orthorhombic TaV₄Ga₃ (010) in Immm, orthorhombic, slab thickness = 10.3 Å / DFT-PBEsol / density of states within about 0.2 eV of the Fermi level 0.911 states/eV per atom
La2AgCu in P4/mmm / HISS / density of states within about 0.2 eV of the Fermi level 0.695 states/eV per atom / mean Fermi velocity 5.382 10⁵ m/s
rhombohedral NiAgCu₂ (11-20) in R3m, rhombohedral, slab thickness = 6.6 Å / DFT (r2SCAN) / density of states within about 0.2 eV of the Fermi level 0.488 states/eV per atom / spin polarisation near the Fermi level -35.23 % / largest spin moment on one atom 0.902 μB
orthorhombic ScIrGa₂ in Cmcm, orthorhombic / rev-vdW-DF2 / density of states within about 0.2 eV of the Fermi level 0.614 states/eV per atom
tetragonal Ti₈Nb (110) in I4/mmm, tetragonal, slab thickness = 12.3 Å / DFT-PBEsol / density of states within about 0.2 eV of the Fermi level 1.911 states/eV per atom
rhombohedral Sc₄Rh₂Ga (0001) in R-3m, rhombohedral, slab thickness = 21.8 Å / vdW-DF3-opt1 / density of states within about 0.2 eV of the Fermi level 0.633 states/eV per atom
tetragonal Ti₅Ni₃ (110) in P4/mmm, tetragonal, slab thickness = 6.3 Å / DFT (LDA) / density of states within about 0.2 eV of the Fermi level 1.585 states/eV per atom
trigonal BaLa₂Se₃ (10-10) in P-3m1, trigonal, slab thickness = 3.8 Å / DFT-PBEsol / density of states within about 0.2 eV of the Fermi level 0.839 states/eV per atom
monoclinic Zr₃Ta₂C₅ in C2/m, monoclinic / HSEsol / density of states within about 0.2 eV of the Fermi level 0.197 states/eV per atom
Pd2Bi in P-62m / hybrid DFT (HSE06) / density of states within about 0.2 eV of the Fermi level 0.472 states/eV per atom
orthorhombic SrCuSn₂ (001) in Cmcm, orthorhombic, slab thickness = 6.8 Å / hybrid DFT (HSE06) (remark: doubtful) / density of states within about 0.2 eV of the Fermi level 0.470 states/eV per atom
tetragonal Hf₅Co₄Zn (110) in P4/mmm, tetragonal, slab thickness = 4.4 Å / DFT-PBEsol / density of states within about 0.2 eV of the Fermi level 0.835 states/eV per atom / largest spin moment on one atom 0.000 μB
hexagonal UCuGe (11-20) in P-6m2, hexagonal, slab thickness = 6.1 Å / DFT (r2SCAN) / density of states within about 0.2 eV of the Fermi level 0.822 states/eV per atom / spin polarisation near the Fermi level 44.56 % / largest spin moment on one atom 2.654 μB
Zr4NbC4 in I4/m / r²SCAN+SOC / density of states within about 0.2 eV of the Fermi level 0.466 states/eV per atom
RhAs, (100) film, about 11 Å thick, with Sb for the outermost As / DFT (r2SCAN) / density of states within about 0.2 eV of the Fermi level 0.608 states/eV per atom
hexagonal IrCo₅ in P-62m, hexagonal / DFT (r2SCAN) / density of states within about 0.2 eV of the Fermi level 0.748 states/eV per atom / spin polarisation near the Fermi level -64.60 % / largest spin moment on one atom 1.933 μB
orthorhombic TiPdAu₂ (001) in Pmmn, orthorhombic, slab thickness = 9.9 Å / DFT (LDA) / density of states within about 0.2 eV of the Fermi level 0.844 states/eV per atom
rhombohedral Ti₂GeN (11-20) in R-3m, rhombohedral, slab thickness = 9.0 Å / r²SCAN+SOC / density of states within about 0.2 eV of the Fermi level 0.670 states/eV per atom
Zr₂TaFe, film, in (110) orientation,, thickness of about 9 Å, with substitution of the outermost Fe by Mn / hybrid DFT (HSE06) / density of states within about 0.2 eV of the Fermi level 0.736 states/eV per atom
tetragonal Zr₂Cu in I4/mmm, tetragonal / DFT (r2SCAN) / density of states within about 0.2 eV of the Fermi level 0.563 states/eV per atom / mean Fermi velocity 4.065 10⁵ m/s
cubic MgHfZn₂ in Fm-3m, cubic / DFT-PBEsol / density of states within about 0.2 eV of the Fermi level 0.289 states/eV per atom / mean Fermi velocity 5.909 10⁵ m/s / shear modulus (Hill average) 52.64 GPa / Young's modulus (Hill average) 132.9 GPa / elastic constant C11 138.3 GPa / elastic constant C12 70.47 GPa
monoclinic Zr₈N₃O₂ (100) in C2/m, monoclinic, slab thickness = 15.6 Å / WC / density of states within about 0.2 eV of the Fermi level 0.747 states/eV per atom
WCuAl in P3112 / HISS / density of states within about 0.2 eV of the Fermi level 0.296 states/eV per atom
tetragonal Fe₄RhPd₄ (110) in I4/mmm, tetragonal, slab thickness = 11.2 Å / hybrid DFT (HSE06) / density of states within about 0.2 eV of the Fermi level 0.323 states/eV per atom / spin polarisation near the Fermi level -33.57 % / largest spin moment on one atom 3.575 μB